Cmcm V2B3(010) on Fd-3m ZnGa2O4(100) by r²SCAN+rVV10 => shortest interatomic distance across the interface 1.65 angstrom, interface dipole -1.95 eV
Bi(0001) on ZrO2(101) (tetragonal zirconia structure) by r²SCAN+rVV10 with HSE06 band edges => Schottky barrier to the conduction band 1.65 eV